Calculated properties

Q: What does r²SCAN give for neutral antisite vanadium on the Ti sublattice (site 1 of 2) in tetragonal Mn4VTi3 (P4/mmm) (32-atom simulation cell, with respect to the elemental phases)?
A: The ΔEf is -0.28 eV.

Q: What does GGA-PBEsol give for the Rh_i (q = 0) defect in trigonal RhKRb2Cl6 (P-3m1) (30-atom simulation cell, with respect to the elemental phases)?
A: The ΔEf is 3.05 eV.

Task: estimate the SevenNet-l3i5 (machine-learned potential) result for a neutral Nb vacancy (site 1 of 2) in Ta3Nb2TiC6 (P1) (24-atom cell, from the pure elements).
Answer: ΔEf 4.72 eV

Task: estimate the GGA-PBEsol result for the N_i (q = 0) defect in hexagonal Ir3Ti5 (P63/mcm) (32-atom simulation cell, with respect to the elemental phases).
Answer: ΔEf -3.74 eV

Q: What does MACE-MPA-0 (machine-learned potential) give for the V_Pd (q = 0) defect in tetragonal Pd2PtBa4 (I-42d) (28-atom simulation cell, with respect to the elemental phases)?
A: The ΔEf is 0.88 eV.

Task: estimate the PET-OMat-S (machine-learned potential) result for the V_Ta (q = 0) defect (next to 1 Cr, 9 Ta and 4 W) in tetragonal CrWTa4 (P4/mmm) (24-atom simulation cell, with respect to the elemental phases).
Answer: ΔEf 3.93 eV

Task: estimate the r²SCAN result for the La_Al (q = 0) defect (next to 12 Al, 1 La and 1 Rh) in triclinic Al11RhLa (P-1) (26-atom simulation cell, with respect to the elemental phases).
Answer: ΔEf 0.57 eV

Task: estimate the r²SCAN result for the Vac_Ru (q = 0) defect in tetragonal RuV5Si2 (P-4m2) (32-atom simulation cell, with respect to the elemental phases).
Answer: ΔEf 3.90 eV

Q: What does SevenNet-l3i5 (machine-learned potential) give for the V_Pd (q = 0) defect in tetragonal Pd2La2Mg (P4/mbm) (30-atom simulation cell, with respect to the elemental phases)?
A: The ΔEf is 1.65 eV.

Task: estimate the OFR2 result for a neutral Al vacancy in PtPdAl (Pnma) (24-atom cell, from the pure elements) (remark: doubtful: it includes the strain energy of another functional's geometry).
Answer: ΔEf 3.18 eV

Task: estimate the r2SCAN+D4 result for the V_N (q = 0) defect (next to 1 Al, 2 Ga and 1 In) in tetragonal Al2Ga5InN8 (P-4m2) (32-atom simulation cell, with respect to the elemental phases).
Answer: ΔEf 3.99 eV

Task: estimate the PET-OMAD-S+D3(BJ) (machine-learned potential) result for the V_Te (q = 0) defect (site 8 of 8) in trigonal Zn7CdTe8 (P3m1) (48-atom simulation cell, with respect to the elemental phases).
Answer: ΔEf 3.17 eV

Q: What does MS-PBEl give for the W_Mo (q = 0) defect (14-fold site) in tetragonal Mo2WTa3N4 (P4mm) (40-atom simulation cell, with respect to the elemental phases) (remark: doubtful: it includes the strain energy of another functional's geometry)?
A: The ΔEf is 0.37 eV.

Task: estimate the LAK result for the N_i (q = 0) defect in tetragonal Pt5MnP (P4/mmm) (28-atom simulation cell, with respect to the elemental phases) (remark: doubtful: it includes the strain energy of another functional's geometry).
Answer: ΔEf 3.18 eV

Task: estimate the LDA result for the B_i (q = 0) defect in cubic Al3IrTi (Pm-3m) (30-atom simulation cell, with respect to the elemental phases) (remark: doubtful: it includes the strain energy of another functional's geometry).
Answer: ΔEf 2.68 eV

Task: estimate the PET-OMAD-S+D3(BJ) (machine-learned potential) result for a neutral In-on-Ga antisite in InGaN2 (R3m) (28-atom cell, from the pure elements).
Answer: ΔEf 0.95 eV

Task: estimate the HSE06 result for a neutral Al vacancy (site 3 of 4) in CaMg3Al8 (P3m1) (36-atom cell, from the pure elements) (remark: doubtful: it includes the strain energy of another functional's geometry).
Answer: ΔEf 0.73 eV

Task: estimate the GGA-PBEsol result for the Li_i (q = 0) defect in trigonal ZrSiC2 (P3m1) (36-atom simulation cell, with respect to the elemental phases).
Answer: ΔEf 0.41 eV

Task: estimate the HSE06 result for the V_Se (q = 0) defect (site 1 of 5) in a sheet of SnZr4Se10 (30-atom simulation cell, with respect to the elemental phases) (remark: doubtful: it includes the strain energy of another functional's geometry).
Answer: ΔEf 2.77 eV

Task: estimate the HSE06 result for the Mg_Ga (q = 0) defect (site 2 of 2) in trigonal GaMg2 (P31m) (supercell of 54 atoms, under gallium-rich conditions) (remark: doubtful: it includes the strain energy of another functional's geometry).
Answer: ΔEf 0.98 eV

Task: estimate the r²SCAN result for a neutral W vacancy (next to 1 Ga and 9 Si) in W2GaSi3 (P4mm) (24-atom cell, from the pure elements).
Answer: ΔEf 3.74 eV

Q: What does GGA-PBEsol give for the Co_Cr (q = 0) defect in tetragonal Co5CrAs (P4/mmm) (28-atom simulation cell, with respect to the elemental phases) (remark: doubtful)?
A: The ΔEf is 0.94 eV.

Q: What does revTPSS give for the S_Pb (q = 0) defect (next to 4 S and 2 Se) in orthorhombic Pb4S3Se (Cmmm) (32-atom simulation cell, with respect to the elemental phases) (remark: doubtful: it includes the strain energy of another functional's geometry)?
A: The ΔEf is 2.77 eV.

Q: What does HSE06 give for a neutral Mo vacancy (next to 1 Mo, 4 Ta and 3 W) in Ta3W2Mo4 (P-3m1) (36-atom cell, from the pure elements) (remark: doubtful: it includes the strain energy of another functional's geometry)?
A: The ΔEf is 4.46 eV.

Q: What does GGA-PBEsol give for the V_Fe (q = 0) defect in tetragonal AlGaFe (I4mm) (27-atom simulation cell, with respect to the elemental phases)?
A: The ΔEf is 1.34 eV.

Q: What does HSE06 give for the V_La (q = 0) defect (site 1 of 2) in rhombohedral ZrLa2SrO6 (R3) (70-atom simulation cell, with respect to the elemental phases) (remark: doubtful: it includes the strain energy of another functional's geometry)?
A: The ΔEf is 12.28 eV.

Task: estimate the r2SCAN+D3(BJ) result for the Se_i (q = 0) defect in tetragonal TaHfSe (P4/nmm) (24-atom simulation cell, with respect to the elemental phases).
Answer: ΔEf 2.30 eV

Task: estimate the r2SCAN+D3(BJ)-ATM result for a neutral In-on-Ga antisite in Sc2InGaN4 (R3m) (32-atom cell, from the pure elements).
Answer: ΔEf 0.66 eV

Q: What does optB86b-vdW give for the P_i (q = 0) defect in tetragonal Rh2SrP2 (I4/mmm) (25-atom simulation cell, with respect to the elemental phases) (remark: doubtful: it includes the strain energy of another functional's geometry)?
A: The ΔEf is 1.14 eV.

Q: What does r2SCAN+rVV10 give for the Co_In (q = 0) defect (next to 1 Co, 4 Hf, 5 In and 2 Zr) in monoclinic In5Co2Zr2Hf2 (P2/m) (33-atom simulation cell, with respect to the elemental phases) (remark: doubtful: the cells may be in different spin or electronic states, so their differences needn't come from the stated change)?
A: The ΔEf is 1.44 eV.

Q: What does PET-MAD-S 1.6 (machine-learned potential) give for the Al_Mo (q = 0) defect in orthorhombic Al2CuMo (Cmmm) (32-atom simulation cell, with respect to the elemental phases)?
A: The ΔEf is 0.46 eV.

Q: What does GGA-PBEsol give for the V_La (q = 0) defect (12-fold site) in monoclinic Zn2Pt3La2 (P21/m) (28-atom simulation cell, with respect to the elemental phases)?
A: The ΔEf is 3.51 eV.